Simulation summary

ωB97M-V//ωB97X-D3(BJ) run on gaseous V(SiMe3)Cl3⁻, anion of: trichloro(trimethylsilyl)vanadium finished: ground-state spin multiplicity = 3
RPBE//rev-vdW-DF2 run on surface reaction Al(CH3)3(a) → Al(CH3)2(a) + CH3(a) on Al-terminated RuAl(100) with F preadsorbed at 14.9 atoms nm⁻², slab cell with a surface area of 1.07 nm² (remark: this method puts whole depositions too far uphill; the surface itself rearranges) finished: reaction energy (each species adsorbed separately) = -0.21 eV
PBEsol on r²SCAN+rVV10 geometries run on ferroelectric Pca2_1 Hf0.5Zr0.5O2(001) film sandwiched between Mo(110) electrodes under short-circuit conditions, 8 cation planes thick, ordered alloy, bcc Mo strained to fit the film, single domain, polarization counted from cubic fluorite, with In in place of all the outermost cations and 1/2 O removed for each outermost cation at its top interface (remark: not checked against measurements; an interface reacted; such voltages were far off in lab checks, mostly with the wrong sign) finished: built-in voltage (top electron barrier minus bottom, at zero displacement field) = 1.45 V
hybrid DFT (HSE06) run on Ge_3≡Ge• + SH near the Al2O3/Ge(001) interface, at a depth of 0.5 Å in Ge, measured from interface 2 between its lower (001) face and Al2O3 (remark: one site in one model; the site was built around H, so may be tight; a lower structure may be missing; not checked against measurements) finished: binding energy (positive if bound) relative to a free SH radical (charge 0 before and after) = 1.79 eV, binding energy (positive if bound) relative to a free SH radical (Fermi level at the VBM of Ge) = 1.79 eV, binding energy (positive if bound) relative to a free SH radical (Fermi level at mid-gap of Ge) = 1.53 eV, binding energy (positive if bound) relative to a free SH radical (Fermi level at the CBM of Ge) = 1.20 eV